InGaZnO4 quenched into the amorphous state at 270 K ps⁻¹, Ga atom (bonded to 4 O; 3.78 Å from the defect) at an O vacancy (charge +2; the missing O was bonded to 1 In, 1 Ga and 1 Zn; nearest metals Zn at 2.0 Å, In at 2.3 Å, Ga at 2.5 Å, Zn at 3.1 Å and In at 3.3 Å) / LAK on r²SCAN geometries (remark: such values missed their lab check; a learned potential made the glass; the sign means little, as η is near 1) / quadrupole coupling C_Q of ⁷¹Ga: -8.3 MHz
gas-phase reaction [ZnMe(NEtMe)]2 → 2 ZnMe(NEtMe) / a collision-limit estimate on r²SCAN-D4//PBE0-D3(BJ) (remark: not checked against measurements) / log10 of an upper bound on the high-pressure rate constant in s⁻¹ (200 °C): 5.9 / log10 of an upper bound on the high-pressure rate constant in s⁻¹ (300 °C): 8.4 / log10 of an upper bound on the high-pressure rate constant in s⁻¹ (400 °C): 10.1
HF* dissociation into F* and H* on C-covered Mo(110) (11.6 C atoms nm⁻²), 1.12 nm² cell / optB88-vdW//rev-vdW-DF2 (remark: not checked against measurements; the surface itself rearranges; the layer rearranges into a lower form than its reference; an adsorbed state may be short-lived; the layer has a lower arrangement that the search missed; the search may have missed a lower arrangement of the layer; may include a further rebuilding of the surface) / reaction energy (each species adsorbed separately): -1.79 eV
a single Cu adatom on bare Si(100), with buckled dimers (p(2×2)) / r²SCAN+rVV10 (remark: this method missed its lab check on barriers; the adatom is metastable, as it's lower once it enters or rearranges the surface; it may sink or react before it hops) / hopping diffusion barrier in the easiest direction: 0.592 eV
additional iron atom in the amorphous SiO2 matrix, charge 0, mean over cells' lowest sites / HSE06 on r²SCAN geometries (remark: not checked against measurements; a learned potential made the glass) / solution energy (against a free Fe atom): -0.88 eV
tr6-CaSi2 / r2SCAN meta-GGA (remark: not checked against measurements) / product ρλ of resistivity and mean free path (constant mean free path, along a): 37.6 ×10⁻¹⁶ Ω m² / product ρλ of resistivity and mean free path (constant mean free path, along c): 77.9 ×10⁻¹⁶ Ω m² / product ρλ of resistivity and mean free path (constant mean free path, averaged over directions): 45.5 ×10⁻¹⁶ Ω m²
amorphous multicomponent oxide with In, Ga and Zn cations in a mole ratio of 1:3:6, In atom (bonded to 5 O; 2.71 Å from the defect) at interstitial H (charge -1; as H on metal; nearest metals Ga at 1.6 Å, Zn at 2.1 Å, In at 2.7 Å, Zn at 3.2 Å and Ga at 3.3 Å) / HSE06 on r²SCAN geometries (remark: such values missed their lab check, which had only other elements; a learned potential made the glass; usually not the lowest form at this charge; includes a lasting rearrangement of the glass) / quadrupole coupling C_Q of ¹¹⁵In: -263 MHz
aqueous half-reaction [MoO2(H2O)4]²⁺ + e⁻ ⇌ [MoO(OH)2(H2O)3]⁺ / PBE0-D3(BJ)/SMD//B3LYP-D4 with 12 explicit outer waters (remark: the method's mean absolute error on like measurements is 0.19 V) / standard reduction potential vs SHE: 0.41 V
the gas-phase dissociative ionization e⁻ + TiCl3(OtBu) → TiCl2(OtBu)⁺ + Cl + 2 e⁻ / B2GP-PLYP-D3(BJ)//ωB97X-D3(BJ) (remark: not checked against measurements) / thermochemical threshold energy at 0 K: 11.84 eV
a single H adatom on bare rutile TiO2(110) / transition-state theory on HSE06//r²SCAN+rVV10 (remark: the same calculation in r2SCAN+rVV10 missed its lab check on barriers; the program warned about an electronic state; may depend on the cell and k-mesh; depends on the slab's thickness; the prefactor is assumed, and may be tenfold off) / rate per path of hopping in the second easiest direction (25 °C): 5.3e-26 s⁻¹ / rate per path of hopping in the second easiest direction (100 °C): 3e-18 s⁻¹ / rate per path of hopping in the second easiest direction (250 °C): 2.2e-09 s⁻¹ / rate per path of hopping in the second easiest direction (400 °C): 0.00019 s⁻¹
amorphous multicomponent oxide with In, Ga and Zn cations in a mole ratio of 1:1:2, O atom (bonded to 1 In, 1 Ga and 2 Zn at 1.89 to 2.16 Å), defect-free, quenched sample 5 / HSE06 on r²SCAN geometries (remark: such values missed their lab check; a learned potential made the glass) / quadrupole coupling C_Q of ¹⁷O: -2.54 MHz
bond cleavage in MoO2(NH3)Cl* yielding MoO2(NH3)* and Cl* on the Mo/N-terminated (001) facet of β-phase Mo2N / r²SCAN+rVV10//rev-vdW-DF2 (remark: this method puts whole depositions too far uphill) / reaction energy (each species adsorbed separately): -0.33 eV